- *CH₂NH₂ → *CH₂NH + *H over Cu(111): harmonic transition-state theory on optB88-vdW//rev-vdW-DF2 (remark: the same calculation in rev-vdW-DF2 missed its lab check on barriers) log10 of the forward rate constant in s⁻¹ at 200 °C 4.6, log10 of the forward rate constant in s⁻¹ at 300 °C 6.5, log10 of the forward rate constant in s⁻¹ at 400 °C 7.8, log10 of the backward rate constant in site⁻¹ s⁻¹ at 300 °C and unit coverages 5.5
- amorphous mixed oxide of indium, gallium and zinc in the atomic proportions 3:1:2, Zn atom (bonded to 4 O; 3.86 Å from the defect) at an O vacancy holding one H (charge +1; as H on metal; the missing O was bonded to 4 In; nearest metals In at 2.0 Å, In at 2.3 Å, In at 2.4 Å, In at 2.4 Å and In at 3.4 Å): r2SCAN (remark: such values missed their lab check; a learned potential made the glass; the structure isn't a minimum in HSE06; includes a lasting rearrangement of the glass) ⁶⁷Zn quadrupolar coupling constant C_Q -26.3 MHz, ηQ 0.38
- monoclinic (P21/c) ZrO2 with Bi on 6.25% of the cation sites and compensating vacancies on 1.56% of the O sites, stress-free, one quasi-random Zr30Bi2O63 cell: r²SCAN+rVV10 (remark: not checked against measurements) average ion-clamped dielectric constant ε∞ 5.00
- Te-doped monoclinic ZrO₂ (P21/c) with 3.12% of cation sites substituted, no applied stress, one SQS realization with cell contents Zr₃₁TeO₆₄: r²SCAN+rVV10 monoclinic angle β 99.1 °, average volume per cation 35.26 Å^3
- gaseous SiCl3(OCH2CF3), name: trichloro(2,2,2-trifluoroethoxy)silane: ωB97M-V//ωB97X-D3(BJ) energy change of the cation on relaxation from the neutral geometry -0.83 eV
- gas-phase reaction Si(iPr)Cl3 → SiCl3 + iPr: a collision-limit estimate on ωB97M(2)//PBE0-D3(BJ) (remark: not checked against measurements) upper-limit estimate of log10(k∞ / s⁻¹) at T = 200 °C -21.4, upper-limit estimate of log10(k∞ / s⁻¹) at T = 300 °C -14.2, upper-limit estimate of log10(k∞ / s⁻¹) at T = 400 °C -9.1
- Σ9 (111)/(-1-15)[1-10] asymmetric tilt grain boundary in fluorite CoSi2: PBEsol (remark: not checked against measurements; may include another fault beside the boundary; a lower structure may exist) ideal work of separation 3.25 J m⁻²
- clean tungsten (110) surface, inhibitor layer of chlorotrimethylsilane (bound by SiMe3Cl → SiC3H9* + Cl*), 0.7 molecules per nm² in a 1.48 nm² surface cell: r²SCAN+rVV10 (remark: its electronic state is in doubt) E_vac − EF 4.24 eV
- anatase phase of TiO₂, (101) epitaxial film at a biaxial misfit strain of +0.5%, C2/m phase: PBEsol (remark: not checked against measurements) strain energy relative to the unstrained cell 1.5 meV per formula unit, mean in-plane stress σ∥ (tension positive) 1.4 GPa
- O vacancy near the amorphous Al₂O₃/amorphous InGa₃Zn₂O₈ interface, distance to interface 2 = 6.5 Å, in a-InGa₃Zn₂O₈, nearest neighbors 1 × Ga, 2 × In, 1 × Zn: HSE06 (remark: one site in one model) total spin magnetic moment (q = +1) 1 μB, shortest distance between neighbouring atoms across the vacancy, Ga-Zn, charge state +1 2.99 angstrom, Hirshfeld spin moment of the Zn atom carrying the most spin, charge state +1 0.28 μB
- amorphous SiO₂ surface with an OH density of 4.1 nm⁻², reaction O-H* + Ru(acac)3 → O-Ru(acac)2* + Hacac (Ru(acac)3 = tris(acetylacetonato)ruthenium) at a full inhibitor layer of bis(dimethylamino)dimethylsilane (bound by SiMe2(NMe2)2 + H* → SiC4H12N* + C2H7N; 2.1 per nm²), A = 1.45 nm², P = 10 Pa: transition-state theory on HSE06-D3(BJ)//r²SCAN+rVV10 (remark: not checked against measurements; crowded by its periodic images; one patch of a glass that a learned potential made; the slab has a lower form; with estimated vibrations) Arrhenius activation energy Ea with the adsorbed state as initial state, T = 250 °C 3.34 eV, base-10 logarithm of the unimolecular rate constant from the adsorbed state in s⁻¹ at 250 °C -21.6
- clean NiAl(110), surface Ni atom (bonded to 6 Al and 4 Ni, and to W of the adsorbate; 0.1 Å below the adsorbate-free surface's top heavy atom) beside reacted W(CO)6 (split into C5O5W (on Al and Ni) and CO (on Ni)), coverage 1.08 × 10¹⁴ cm⁻²: r²SCAN ΔSCF on r²SCAN+rVV10 geometries (remark: its lab check passed, but had no case like this; other products may be lower) Ni 2p3/2 binding energy (referenced to the Fermi level, calibrated to one measured line) 852.58 eV, Ni 2p3/2 core-level shift with respect to the substrate line -0.29 eV, Ni 2p3/2 core-level shift excluding final-state screening, relative to the same line of the substrate -0.34 eV, Ni 2p3/2 core-level shift from the substrate line (final-state part only) 0.05 eV
- gas-phase dissociation BCl(OMe) → B(OMe) + Cl: B2GP-PLYP-D3(BJ)//ωB97X-D3(BJ) (remark: not checked against measurements) bond cleavage energy at 0 K 3.16 eV
- *CH₃OH → *CH₂OH + *H over Ir(211): RPBE//rev-vdW-DF2 (remark: not checked against measurements) ΔE_rxn (species adsorbed separately) -0.65 eV
- bare C54-TiSi₂(001) slab, reaction Ru(EtCp)(NC4H4) → C11H12NRu* + H* (by C-H scission; Ru(EtCp)(NC4H4) = (ethylcyclopentadienyl)(pyrrolyl)ruthenium), A = 1.57 nm², P = 10 Pa: transition-state theory on optB88-vdW//r²SCAN+rVV10 (remark: r2SCAN+rVV10 missed its lab check on sticking probabilities; its electronic state is in doubt; the adsorbed molecule has a nearly broken bond; the slab has a lower form) Arrhenius activation energy Ea with the adsorbed state as initial state, T = 250 °C 0.87 eV, base-10 logarithm of the unimolecular rate constant from the adsorbed state in s⁻¹ at 250 °C 4.4
- amorphous Al₂O₃ surface with an OH density of 7.2 nm⁻², reaction [C4H10O3Si]H* + MoCl5 → [C4H10O3Si]MoCl4* + HCl at a full inhibitor layer of butyltrihydroxysilane (bound by Si(nBu)(OH)3 + OH* → SiC4H11O3* + H2O; 3.6 per nm²), less one molecule per cell,, A = 1.11 nm², P = 10 Pa: transition-state theory on HSE06-D3(BJ)//r²SCAN+rVV10 (remark: not checked against measurements; one patch of a glass that a learned potential made; the reference layer relaxed to a lower form; the slab has a lower form; with estimated vibrations) log10(r_net / s⁻¹) per site at 250 °C, competing reactions neglected 3.7, log10(r_net / s⁻¹) per site at 400 °C, competing reactions neglected 3.4, log10(r_net / s⁻¹) per site at 550 °C, competing reactions neglected 2.8
- bulk InF3 (R-3c), etch reaction InF3(s) + 2 CH3OH(g) → InF(OCH3)2(g) + 2 HF(g): HSE06-D3(BJ)//r²SCAN+rVV10 (remark: only r2SCAN+rVV10 has a lab check's verdict) overall reaction energy, normalised to the number of atoms removed 3.92 eV
- ideal flat Rh-terminated RhAl(111) surface in the CsCl-type phase, free of adsorbates, primitive in-plane cell: PBEsol + Boltzmann transport (remark: the same calculation in r2SCAN missed its lab check on pure metals) non-specularity 1 − p of electron scattering (0 if specular) 0.515, slope of film resistivity versus inverse thickness per surface, thick-film limit 14.30 μΩ cm nm, pre-relaxation diffuseness 1 - p of electron scattering (0 if perfectly specular) 0.514, slope of film resistivity versus inverse thickness per surface, thick-film limit, if surface scattering were fully diffuse 27.78 μΩ cm nm
- amorphous mixed oxide of indium, gallium and zinc in the atomic proportions 5:1:3, Zn atom (bonded to 5 O; 2.80 Å from the defect) at interstitial H (charge +1; as a hydroxyl; nearest metals In at 2.5 Å, In at 2.7 Å, Zn at 2.8 Å, In at 2.9 Å and In at 3.0 Å): HSE06 on r²SCAN geometries (remark: such values missed their lab check; a learned potential made the glass; the sign means little, as η is near 1) ⁶⁷Zn quadrupolar coupling constant C_Q -25.6 MHz
- gaseous SiHFCl, name: chlorofluorosilyl radical: ωB97M-V//ωB97X-D3(BJ) Si 3p character of the added electron's orbital in the geometry-optimised anion 45 %, Si 3s character of the added electron's orbital in the geometry-optimised anion 25 %, Cl 3p character of the added electron's orbital in the geometry-optimised anion 11 %, H 1s character of the added electron's orbital in the geometry-optimised anion 10 %, F 2p character of the added electron's orbital in the geometry-optimised anion 6 %, r.m.s. radius of the attached electron's orbital in the geometry-optimised anion 1.8 angstrom
- dissociation of adsorbed CH₃C into adsorbed CH₂C and adsorbed H on the Ru/Si-terminated (110) surface of CsCl-type RuSi: harmonic transition-state theory on r²SCAN+rVV10//rev-vdW-DF2 (remark: the same calculation in rev-vdW-DF2 missed its lab check on barriers) log10 of the forward rate constant in s⁻¹ at 200 °C 9.2, log10 of the forward rate constant in s⁻¹ at 300 °C 9.8, log10 of the forward rate constant in s⁻¹ at 400 °C 10.2, log10 of the backward rate constant in site⁻¹ s⁻¹ at 300 °C and unit coverages 9.1
- vapor-phase elimination of atomic Br from FeBr(CO)₄ to give Fe(CO)₄: r²SCAN-D4//ωB97X-D3(BJ) (remark: not checked against measurements; a ground state's spin is unsure) bond cleavage energy at 0 K 2.66 eV
- wurtzite AlN (P63mc), Pd on Al's site, in the growth that favours it most, with chemical potentials relative to the elements of -0.13 eV for Pd and -2.23 eV for Al: r²SCAN with HSE06 band edges (remark: the defect may not keep this charge in a larger cell; an unsure finite-size correction; not checked against measurements) E_f(q = +3, EF = E_VBM) 3.50 eV
- Si₃N₄/Si(001), Si atom (bonded to 3 N at 1.69 to 1.78 Å and 1 Si at 2.31 Å; 2.5 Å from the defect's centre; 1.2 Å into the amorphous Si3N4 from the interface) at an N vacancy (charge -1; 3.3 Å into the amorphous Si3N4 from the interface) in a stack: r²SCAN ΔSCF on HSE06 geometries (remark: atoms' shifts narrowly missed their lab check; one small model of the interface; the frozen core made Si's shifts 12% too large in test molecules) Si 2p binding energy shift with respect to the same atom without the defect -1.64 eV
- Sc(CH3NC(CH3)NCH2)(Me-amd) adsorbed on Al/Sc-terminated Al3Sc(111), Me-amd: N,N'-dimethylacetamidinate: r²SCAN+rVV10//rev-vdW-DF2 (remark: the same calculation in rev-vdW-DF2 missed its lab check) formation energy w.r.t. Sc(s) + CH₄(g) + NH₃(g) + H₂(g) 5.70 eV
- the aqueous cleavage of the Si-O bond of SiF3-OB(OH)3⁻ (a cluster model of borosilicate glass) by water, 3 further explicit waters, in pure water, associative path: r²SCAN-D4/SMD//B3LYP-D4 (remark: this method missed its lab check; no saddle was found, so a constrained structure stands in for it) Gibbs free energy of the fourth transition state (Si-O bond cleavage) relative to the separated reactants at 25 °C 14.4 kJ/mol
- carbon (Fd3̄m), iron interstitial, in the q = -2 charge state: PBEsol (remark: from a small supercell, whose images affect the defect strongly) d(Fe–C) to the closest C atom 1.68 angstrom, k_stretch(Fe–C) for the nearest C 36.9 eV/Å², Fe–C distance (2nd to 4th nearest C atoms) 1.80 angstrom, Fe–C stretching force constant for the 2nd to 4th nearest C atoms 21.3 eV/Å², Fe–C distance (5th to 6th nearest C atoms) 1.83 angstrom, bond-stretching force constant k between Fe and its 5th through 6th closest C atoms 21.4 eV/Å²
- amorphous mixed oxide of indium, gallium and zinc in the atomic proportions 2:1:3, interstitial H (charge 0; as H on metal; nearest metals Zn at 1.7 Å, Zn at 1.8 Å, Zn at 2.1 Å, Zn at 3.5 Å and Ga at 3.5 Å): r2SCAN (remark: not checked against measurements; a learned potential made the glass; the structure isn't a minimum in HSE06; this form is never the stable one in HSE06) standard deviation of the complete electron paramagnetic resonance line shape from hyperfine coupling to indium, gallium and hydrogen nuclei 8.4 mT, standard deviation σ of the entire In, Ga and H hyperfine pattern in ESR after removing the nucleus with the largest contribution 4.0 mT, participation ratio (PR) of the spin density as a fraction of a roughly 160-atom cell 0.092
- aqueous cleavage of the Si-N bond of Si(SiH3)(NH2)2-NHSiH3 (a cluster model of silicon-rich nitride) by HF with H3O⁺, extra explicit H2O: 3, etchant: 1 mol/L, preassociated, mechanism: associative: ωB97M-V/SMD//B3LYP-D4 (remark: this method missed its lab check) relative Gibbs energy of intermediate 4 (adduct, 25 °C, separated reactants taken as zero) -120.1 kJ/mol, ΔG of TS5 (Si–N cleavage) vs. separated reactants at 25 °C -105.6 kJ/mol, ΔGPC relative to isolated reactants (T = 25 °C) -131.7 kJ/mol
- one Ir atom on free-standing monolayer 1H-MoTe2 with two Te vacancies, one in each face and as close as they can be, where it lands: r²SCAN+rVV10 (remark: this method missed its lab check) magnitude of z relative to the sheet midplane 0.40 angstrom
- cyclo[CH(CH₂CH₃)CH₂CH₂CH₂CH₂](ads) on Rh(111): RPBE//rev-vdW-DF2 (remark: the same calculation in rev-vdW-DF2 missed its lab check) adsorption energy, with more negative values meaning stronger binding 0.46 eV, energy of formation from CH₄(g) and H₂(g) 6.12 eV
- gas-phase dissociative electron attachment e⁻ + CoMe(CO) → Co(CO)⁻ + CH3: PBE0-D3(BJ)//ωB97X-D3(BJ) (remark: not checked against measurements) 0 K thermochemical limit for the reaction 1.99 eV